Simulation summary

Q: What does r2SCAN meta-GGA give for an O atom (bonded to 4 In; 3.92 Å from the defect) at interstitial H (charge -1; as a hydroxyl; nearest metals In at 2.4 Å, In at 2.5 Å, In at 2.6 Å, In at 2.7 Å and In at 2.9 Å) in amorphous In-Ga-Zn oxide (In:Ga:Zn = 10:1:1) (remark: not checked against measurements; a learned potential made the glass; the structure isn't a minimum in HSE06; it may ionize in a larger cell; metals trap two of the electrons, and in HSE06 such forms are almost never as stable as charge +1; includes a lasting rearrangement of the glass; without the cell's charged background, about 0.2 eV higher per unit of positive charge; with the core hole its sign may differ)?
A: The initial-state contribution to the O 1s binding energy shift from the average over O atoms in the defect-free film is 0.23 eV and the defect-induced initial-state shift in the O 1s binding energy of the same atom is -0.03 eV.

Task: estimate the r2SCAN meta-GGA result for an O atom (bonded to 3 Zn; 2.98 Å from the defect) at an O vacancy holding one H (charge -1; as H on metal; the missing O was bonded to 4 Zn; nearest metals Zn at 1.1 Å, Zn at 1.6 Å, Zn at 2.2 Å, Zn at 3.2 Å and Zn at 3.3 Å) in amorphous In-Ga-Zn oxide (In:Ga:Zn = 1:1:4) (remark: not checked against measurements; a learned potential made the glass; metals trap two of the electrons, and in HSE06 such forms are almost never as stable as charge +1; includes a lasting rearrangement of the glass; without the cell's charged background, about 0.2 eV higher per unit of positive charge; with the core hole its sign may differ).
Answer: initial-state contribution to the O 1s binding energy shift from the average over O atoms in the defect-free film -0.51 eV and defect-induced initial-state shift in the O 1s binding energy of the same atom -0.04 eV

Q: What does r2SCAN meta-GGA give for an O atom (bonded to 2 In and 1 Ga; 3.88 Å from the defect) at interstitial H (charge -1; as a hydroxyl; nearest metals Ga at 2.3 Å, Ga at 2.5 Å, Zn at 2.8 Å, In at 2.9 Å and In at 3.0 Å) in InGaZnO4 (amorphous) (remark: not checked against measurements; a learned potential made the glass; it may ionize in a larger cell; metals trap two of the electrons, and in HSE06 such forms are almost never as stable as charge +1; includes a lasting rearrangement of the glass; without the cell's charged background, about 0.2 eV higher per unit of positive charge; with the core hole its sign may differ)?
A: The initial-state contribution to the O 1s binding energy shift from the average over O atoms in the defect-free film is 0.30 eV and the defect-induced initial-state shift in the O 1s binding energy of the same atom is 0.18 eV.

Task: estimate the r2SCAN meta-GGA result for an O atom (bonded to 2 In, 1 Ga and 1 Zn; to 2 In and 1 Ga without the defect; 2.40 Å from the defect) at interstitial H (charge -1; as H on metal; nearest metals Ga at 1.8 Å, In at 2.0 Å, Zn at 2.5 Å, In at 3.1 Å and Ga at 3.2 Å) in amorphous In-Ga-Zn-O (In:Ga:Zn = 2:1:1) (remark: not checked against measurements; a learned potential made the glass; usually not the lowest form at this charge; without the cell's charged background, about 0.2 eV higher per unit of positive charge; with the core hole its sign may differ).
Answer: initial-state contribution to the O 1s binding energy shift from the average over O atoms in the defect-free film 0.13 eV and defect-induced initial-state shift in the O 1s binding energy of the same atom 0.13 eV

Task: estimate the r2SCAN meta-GGA result for an O atom (bonded to 3 In and 1 Zn; 3.23 Å from the defect) at interstitial H (charge -1; as H on metal; nearest metals Zn at 1.7 Å, In at 1.9 Å, In at 2.8 Å, Zn at 3.0 Å and Zn at 3.2 Å) in amorphous In-Ga-Zn oxide (In:Ga:Zn = 3:1:2) (remark: not checked against measurements; a learned potential made the glass; usually not the lowest form at this charge; includes a lasting rearrangement of the glass; without the cell's charged background, about 0.2 eV higher per unit of positive charge; with the core hole its sign may differ).
Answer: initial-state contribution to the O 1s binding energy shift from the average over O atoms in the defect-free film 0.90 eV and defect-induced initial-state shift in the O 1s binding energy of the same atom 0.09 eV

Task: estimate the r2SCAN meta-GGA result for an O atom (bonded to 1 In and 3 Zn; 2.54 Å from the defect) at interstitial H (charge -1; as a hydroxyl; nearest metals Zn at 2.2 Å, Zn at 2.3 Å, Zn at 2.4 Å, Zn at 2.6 Å and In at 2.8 Å) in a-InZnO (In:Zn = 1:3) (remark: not checked against measurements; a learned potential made the glass; it may ionize in a larger cell; metals trap two of the electrons, and in HSE06 such forms are almost never as stable as charge +1; without the cell's charged background, about 0.2 eV higher per unit of positive charge; with the core hole its sign may differ).
Answer: initial-state contribution to the O 1s binding energy shift from the average over O atoms in the defect-free film -0.18 eV and defect-induced initial-state shift in the O 1s binding energy of the same atom -0.35 eV

Task: estimate the r2SCAN meta-GGA result for an O atom (bonded to 1 In and 2 Ga; 2.84 Å from the defect) at an O vacancy (charge 0; the missing O was bonded to 2 In and 1 Ga; nearest metals Ga at 1.6 Å, In at 2.0 Å, In at 2.2 Å, Ga at 3.0 Å and In at 3.5 Å) in a-InGaO (In:Ga = 3:1) (remark: not checked against measurements; a learned potential made the glass; with the core hole its sign may differ).
Answer: initial-state contribution to the O 1s binding energy shift from the average over O atoms in the defect-free film 0.08 eV and defect-induced initial-state shift in the O 1s binding energy of the same atom 0.06 eV

Q: What does r2SCAN meta-GGA give for an O atom (bonded to 2 In and 2 Zn; 2.90 Å from the defect) at an O vacancy (charge 0; the missing O was bonded to 1 In, 1 Ga and 2 Zn; nearest metals Zn at 1.6 Å, Zn at 1.7 Å, In at 2.1 Å, Ga at 2.9 Å and Ga at 3.7 Å) in amorphous In-Ga-Zn-O (In:Ga:Zn = 1:1:2) (remark: not checked against measurements; a learned potential made the glass; includes a lasting rearrangement of the glass; with the core hole its sign may differ)?
A: The initial-state contribution to the O 1s binding energy shift from the average over O atoms in the defect-free film is -0.07 eV and the defect-induced initial-state shift in the O 1s binding energy of the same atom is 0.12 eV.

Q: What does r2SCAN meta-GGA give for an O atom (bonded to 3 Ga; 2.97 Å from the defect) at an O vacancy holding one H (charge -1; as H on metal; the missing O was bonded to 3 Ga; nearest metals Ga at 1.6 Å, Ga at 1.6 Å, Ga at 2.1 Å, Ga at 3.3 Å and Ga at 3.4 Å) in Ga2O3 (amorphous) (remark: not checked against measurements; a learned potential made the glass; metals trap two of the electrons, and in HSE06 such forms are almost never as stable as charge +1; without the cell's charged background, about 0.2 eV higher per unit of positive charge; with the core hole its sign may differ)?
A: The initial-state contribution to the O 1s binding energy shift from the average over O atoms in the defect-free film is -0.05 eV and the defect-induced initial-state shift in the O 1s binding energy of the same atom is -0.13 eV.

Task: estimate the r2SCAN meta-GGA result for an O atom (bonded to 2 In and 1 Zn; 3.87 Å from the defect) at an O vacancy (charge 0; the missing O was bonded to 2 In, 1 Ga and 1 Zn; nearest metals Ga at 1.3 Å, In at 2.0 Å, In at 2.4 Å, Zn at 2.5 Å and In at 3.5 Å) in amorphous In-Ga-Zn oxide (In:Ga:Zn = 4:1:1) (remark: not checked against measurements; a learned potential made the glass; with the core hole its sign may differ).
Answer: initial-state contribution to the O 1s binding energy shift from the average over O atoms in the defect-free film -0.09 eV and defect-induced initial-state shift in the O 1s binding energy of the same atom -0.19 eV

Task: estimate the r2SCAN meta-GGA result for an O atom (bonded to 3 Ga; 2.73 Å from the defect) at interstitial H (charge +1; as a hydroxyl; nearest metals Ga at 2.3 Å, Ga at 2.6 Å, Ga at 2.6 Å, Ga at 2.7 Å and Ga at 2.9 Å) in a-InGaO (In:Ga = 1:5) (remark: not checked against measurements; a learned potential made the glass; without the cell's charged background, about 0.2 eV higher per unit of positive charge; with the core hole its sign may differ).
Answer: initial-state contribution to the O 1s binding energy shift from the average over O atoms in the defect-free film 0.35 eV and defect-induced initial-state shift in the O 1s binding energy of the same atom 0.17 eV

Task: estimate the r2SCAN meta-GGA result for an O atom (neighbours Zn at 1.87 Å (which has 4 O), Zn at 1.87 Å (4 O), Zn at 1.93 Å (4 O)) in amorphous In-Ga-Zn oxide (In:Ga:Zn = 5:1:6) (defect-free, quenched sample 3) (remark: not checked against measurements; a learned potential made the glass).
Answer: initial-state contribution to the O 1s binding energy shift from the average over O atoms in the defect-free film -0.71 eV

Q: What does r2SCAN meta-GGA give for an O atom (bonded to 1 In, 2 Ga and 1 Zn; to 1 In and 2 Ga without the defect; 3.94 Å from the defect) at an O vacancy (charge +2; the missing O was bonded to 3 In; nearest metals In at 2.3 Å, In at 2.5 Å, In at 2.7 Å, Ga at 3.3 Å and Ga at 3.9 Å) in amorphous In-Ga-Zn oxide (In:Ga:Zn = 1:2:1) (remark: not checked against measurements; a learned potential made the glass; without the cell's charged background, about 0.2 eV higher per unit of positive charge; with the core hole its sign may differ)?
A: The initial-state contribution to the O 1s binding energy shift from the average over O atoms in the defect-free film is 0.15 eV and the defect-induced initial-state shift in the O 1s binding energy of the same atom is 0.00 eV.

Task: estimate the r2SCAN meta-GGA result for an O atom (bonded to 1 In, 2 Ga and 1 Zn; 3.11 Å from the defect) at interstitial H (charge -1; as a hydroxyl; nearest metals Ga at 2.3 Å, Zn at 2.6 Å, Ga at 2.7 Å, Zn at 2.9 Å and Zn at 3.3 Å) in amorphous In-Ga-Zn-O (In:Ga:Zn = 1:3:2) (remark: not checked against measurements; a learned potential made the glass; metals trap two of the electrons, and in HSE06 such forms are almost never as stable as charge +1; without the cell's charged background, about 0.2 eV higher per unit of positive charge; with the core hole its sign may differ).
Answer: initial-state contribution to the O 1s binding energy shift from the average over O atoms in the defect-free film 0.26 eV and defect-induced initial-state shift in the O 1s binding energy of the same atom 0.17 eV

Q: What does r2SCAN meta-GGA give for an O atom (bonded to 1 In, 2 Ga and 1 Zn; 2.80 Å from the defect) at interstitial H (charge +1; as a hydroxyl; nearest metals Ga at 2.3 Å, Ga at 2.5 Å, Ga at 2.6 Å, In at 2.7 Å and In at 3.5 Å) in amorphous In-Ga-Zn-O (In:Ga:Zn = 2:2:1) (remark: not checked against measurements; a learned potential made the glass; includes a lasting rearrangement of the glass; without the cell's charged background, about 0.2 eV higher per unit of positive charge; with the core hole its sign may differ)?
A: The initial-state contribution to the O 1s binding energy shift from the average over O atoms in the defect-free film is 0.25 eV and the defect-induced initial-state shift in the O 1s binding energy of the same atom is 0.09 eV.

Q: What does r2SCAN meta-GGA give for an O atom (bonded to 1 Ga and 3 Zn; 2.94 Å from the defect) at an O vacancy holding one H (charge -1; as H on metal; the missing O was bonded to 1 Ga and 2 Zn; nearest metals Ga at 1.5 Å, Zn at 1.7 Å, Zn at 1.8 Å, Zn at 2.7 Å and Ga at 3.3 Å) in amorphous In-Ga-Zn-O (In:Ga:Zn = 1:3:6) (remark: not checked against measurements; a learned potential made the glass; metals trap two of the electrons, and in HSE06 such forms are almost never as stable as charge +1; without the cell's charged background, about 0.2 eV higher per unit of positive charge; with the core hole its sign may differ)?
A: The initial-state contribution to the O 1s binding energy shift from the average over O atoms in the defect-free film is -0.31 eV and the defect-induced initial-state shift in the O 1s binding energy of the same atom is -0.36 eV.

Task: estimate the r2SCAN meta-GGA result for an O atom (bonded to 3 In and 1 Zn; 2.62 Å from the defect) at interstitial H (charge -1; as H on metal; nearest metals In at 1.8 Å, In at 2.1 Å, Zn at 2.5 Å, Ga at 2.5 Å and Zn at 3.2 Å) in amorphous In-Ga-Zn-O (In:Ga:Zn = 4:2:3) (remark: not checked against measurements; a learned potential made the glass; usually not the lowest form at this charge; without the cell's charged background, about 0.2 eV higher per unit of positive charge; with the core hole its sign may differ).
Answer: initial-state contribution to the O 1s binding energy shift from the average over O atoms in the defect-free film -0.55 eV and defect-induced initial-state shift in the O 1s binding energy of the same atom 0.00 eV

Q: What does r2SCAN meta-GGA give for an O atom (bonded to 4 Zn; 3.46 Å from the defect) at an O vacancy (charge 0; the missing O was bonded to 3 In and 1 Zn; nearest metals Zn at 1.8 Å, In at 2.0 Å, In at 2.5 Å, In at 2.7 Å and Zn at 2.8 Å) in amorphous In-Zn oxide (In:Zn = 1:1) (remark: not checked against measurements; a learned potential made the glass; with the core hole its sign may differ)?
A: The initial-state contribution to the O 1s binding energy shift from the average over O atoms in the defect-free film is -0.24 eV and the defect-induced initial-state shift in the O 1s binding energy of the same atom is 0.04 eV.

Task: estimate the r2SCAN meta-GGA result for an O atom (bonded to 3 In and 1 Ga; 3.12 Å from the defect) at interstitial H (charge -1; as a hydroxyl; nearest metals In at 2.4 Å, In at 2.5 Å, Ga at 2.8 Å, In at 2.9 Å and In at 3.0 Å) in a-InGaO (In:Ga = 1:1) (remark: not checked against measurements; a learned potential made the glass; it may ionize in a larger cell; metals trap two of the electrons, and in HSE06 such forms are almost never as stable as charge +1; includes a lasting rearrangement of the glass; without the cell's charged background, about 0.2 eV higher per unit of positive charge; with the core hole its sign may differ).
Answer: initial-state contribution to the O 1s binding energy shift from the average over O atoms in the defect-free film 0.52 eV and defect-induced initial-state shift in the O 1s binding energy of the same atom -0.28 eV

Q: What does r2SCAN meta-GGA give for an O atom (bonded to 1 In, 1 Ga and 1 Zn; 2.53 Å from the defect) at an O vacancy (charge 0; the missing O was bonded to 2 Ga and 1 Zn; nearest metals Ga at 1.4 Å, Ga at 1.7 Å, Zn at 2.0 Å, Zn at 3.0 Å and In at 3.2 Å) in amorphous In-Ga-Zn oxide (In:Ga:Zn = 2:1:2) (remark: not checked against measurements; a learned potential made the glass; with the core hole its sign may differ)?
A: The initial-state contribution to the O 1s binding energy shift from the average over O atoms in the defect-free film is -0.03 eV and the defect-induced initial-state shift in the O 1s binding energy of the same atom is 0.02 eV.

Task: estimate the r2SCAN meta-GGA result for an O atom (bonded to 2 In and 1 Ga; 2.77 Å from the defect) at interstitial H (charge -1; as H on metal; nearest metals Zn at 1.7 Å, In at 1.9 Å, In at 3.0 Å, In at 3.3 Å and Ga at 3.4 Å) in amorphous In-Ga-Zn-O (In:Ga:Zn = 3:1:1) (remark: not checked against measurements; a learned potential made the glass; usually not the lowest form at this charge; without the cell's charged background, about 0.2 eV higher per unit of positive charge; with the core hole its sign may differ).
Answer: initial-state contribution to the O 1s binding energy shift from the average over O atoms in the defect-free film 0.21 eV and defect-induced initial-state shift in the O 1s binding energy of the same atom -0.07 eV

Task: estimate the r2SCAN meta-GGA result for an O atom (bonded to 1 In and 2 Zn; 1.58 Å from the defect) at interstitial H (charge +1; as a hydroxyl; nearest metals Zn at 2.4 Å, Zn at 2.6 Å, Zn at 2.6 Å, In at 2.7 Å and In at 2.8 Å) in a-InZnO (In:Zn = 1:2) (remark: not checked against measurements; a learned potential made the glass; without the cell's charged background, about 0.2 eV higher per unit of positive charge; with the core hole its sign may differ).
Answer: initial-state contribution to the O 1s binding energy shift from the average over O atoms in the defect-free film 0.61 eV and defect-induced initial-state shift in the O 1s binding energy of the same atom 0.41 eV

Task: estimate the r2SCAN meta-GGA result for an O atom (bonded to 1 In and 2 Zn; to 2 In and 2 Zn without the defect; 3.71 Å from the defect) at an O vacancy holding two H (charge +2; as one H on metal and a hydroxyl; the missing O was bonded to 2 In and 1 Zn; nearest metals In at 2.0 Å, In at 2.1 Å, Zn at 2.3 Å, In at 3.2 Å and Zn at 3.3 Å) in amorphous In-Ga-Zn-O (In:Ga:Zn = 5:1:3) (remark: not checked against measurements; a learned potential made the glass; without the cell's charged background, about 0.2 eV higher per unit of positive charge; with the core hole its sign may differ).
Answer: initial-state contribution to the O 1s binding energy shift from the average over O atoms in the defect-free film 0.08 eV and defect-induced initial-state shift in the O 1s binding energy of the same atom -0.13 eV

Task: estimate the PBEsol on HSE06 geometries result for the model's only O atom bonded to two In and one Hf in the amorphous InGaZnO4 in a stack of a-HfO2/a-InGaZnO4 stack (remark: atoms' shifts narrowly missed their lab check; one small model of the interface).
Answer: initial-state contribution to the O 1s binding-energy shift, measured from the mean line inside amorphous InGaZnO4 -0.10 eV